{"formula": "Hf3S2Se3Te", "sg": "Cm", "case": "neutral tellurium self-interstitial (Te_i), 27-atom cell, chemical potentials of the pure elements", "xc": "HSE06+D3(BJ)", "remark": "doubtful: it includes the strain energy of another functional's geometry", "formation energy E_f [eV]": 1.99}
{"formula": "Rh3Pt5", "sg": "C2", "case": "neutral Pt vacancy (next to 8 Pt and 4 Rh), 32-atom cell, Rh-rich", "xc": "r2SCAN meta-GGA", "formation energy E_f [eV]": 0.99}